Computed values

At the r2SCAN level, A15 Mo3Sn shows an E_form of 0.05 eV per atom. At the vdW-DF-cx level, Sc2AgSn (Fm-3m) shows an E_form of -0.54 eV per atom. At the HSE06 level, In2Ga3As3Bi2 (R3m) (remark: doubtful: it includes the strain energy of another functional's geometry) shows an E_form of -0.19 eV per atom. At the HSE06 level, La2AuAg3 (Pmm2) shows an E_form of -0.44 eV per atom. At the HSE06 level, Mg2PH (R-3m) shows an E_form of -0.28 eV per atom. At the MACE-MPA-0 (machine-learned potential) level, layered perovskite strontium pyroniobate (Cmc21) shows an E_form of -3.03 eV per atom. According to HSE06, MgHg2Be2S5 (Imm2) has an E_form of -0.80 eV per atom. According to PBEsol, Au2AgCuIn2 (C2) has an E_form of -0.09 eV per atom. According to r2SCAN, Ga3AlBP5 (R3m) has an E_form of -0.39 eV per atom. According to PBEsol, AgBi3O6 (P2/m) has an E_form of -0.96 eV per atom. According to HSE06, AlInGa2N3As (Cm) (remark: doubtful) has an E_form of -0.35 eV per atom. At the PET-OMat-S (machine-learned potential) level, IrSiGe (Pmn21) shows an E_form of -0.34 eV per atom. According to SevenNet-l3i5 (machine-learned potential), Ti4MoRu3 (P4/mmm) has an E_form of -0.65 eV per atom. According to PBEsol, Li3LaAs2 (P-3m1) has an E_form of -1.03 eV per atom. At the PBEsol level, AgHg2InSe3S (Cm) shows an E_form of -0.30 eV per atom. According to PET-OMAD-S (machine-learned potential), CaCd2La (Fm-3m) has an E_form of -0.36 eV per atom.